When S$_{As}$ in zinc-blende gallium arsenide (charge +1, atom: As with 4 Ga at 2.44 to 2.47 Å, 4.0 Å from the defect) is calculated with PBEsol ΔSCF on r2SCAN geometries (remark: such values missed their lab check; one k-point can split like atoms by about 0.3 eV), the core-level As 3d binding-energy shift (relative to the perfect crystal) is 0.26 eV.

When Sn$_{B}$ in zinc-blende boron arsenide (charge +1, atom: As with 3 B at 2.05 Å and 1 Sn at 2.43 Å, 2.4 Å from the defect) is calculated with HSE06 ΔSCF on r2SCAN geometries (remark: such values missed their lab check), the core-level As 3d binding-energy shift (relative to the perfect crystal) is 0.47 eV.

When Ti$_{Ga}$ in CuAu-I ordered In$_{0.5}$Ga$_{0.5}$As (space group P$\bar{4}$m2) (In and Ga in alternate (001) planes (the real alloy is mostly random), charge +1, atom: As with 1 Ti at 2.48 Å, 1 Ga at 2.51 Å and 2 In at 2.67 Å, 2.5 Å from the defect) is calculated with r2SCAN ΔSCF (remark: such values missed their lab check; one k-point can split like atoms by about 0.3 eV), the core-level As 3d binding-energy shift (relative to the perfect crystal) is 0.12 eV, the initial-state part of the As 3d shift (relative to the perfect crystal) is 0.12 eV and the final-state (screening) part of the As 3d shift (relative to the perfect crystal) is 0.00 eV.

When an As atom (bonded to 1 H at 1.52 Å, 2 Ga at 2.48 to 2.56 Å and 1 In at 2.67 Å; 1.1 Å into the In0.5Ga0.5As from the interface) in a stack of Al$_2$O$_3$/In$_{0.5}$Ga$_{0.5}$As(110) interface is calculated with HSE06 ΔSCF (remark: atoms' shifts narrowly missed their lab check; one small model of the interface; the alloy is an ordered stand-in), the core-level As 3d binding-energy shift (relative to the mean line inside the In0.5Ga0.5As) is 0.60 eV.